AgZnInTe3 (C2221) / r²SCAN / modulus of rigidity: 17 GPa / modulus of elasticity in tension: 45 GPa
C54 TiGe2 (Fddd), (131) surface / r²SCAN (remark: on (131), O next to Ti, H to Ge) / r2SCAN final-state (FS) energy of H2O split into neighbouring adsorbates: -1.29 eV
aluminum tin vanadium oxide (Al16Sn7VO32) (Cm) / r²SCAN / K0: 71 GPa
orthorhombic MnAl6 / r²SCAN / largest local moment: 1.62 μ_B / spontaneous magnetization: 0.00 T / abs(P(EF)): 0.00 % / energy of the lowest non-ferromagnetic order relative to the ferromagnetic state: -38 meV per magnetic atom
rhombohedral GaF3 / r²SCAN / formation enthalpy: -2.90 eV atom⁻¹ [measured: formation enthalpy = -1174.9 kJ/mol (298 K)]
chalcopyrite CuInS2, neutral V_Cu center / r²SCAN / net moment change per monovacancy (ΔM_vac): 0.00 μ_B
ZnSn(BO3)2(10-14) surface (R-3) / r²SCAN+rVV10 / specific surface energy: 1.17 J m-2
PdAuPb intermetallic (Cmcm), (010) surface / learned potential, on a structure that it relaxed and DFT didn't / E_ads(C) from an ML potential on its own relaxed geometry without DFT relaxation: 4.345 eV / CH3 adsorption energy E_ads by machine-learned force field (MLFF-optimised geometry, not re-optimised with DFT): 1.37 eV / MLIP-predicted ΔE_C* − ΔE_CH3* on a structure relaxed with the MLIP only: 2.98 eV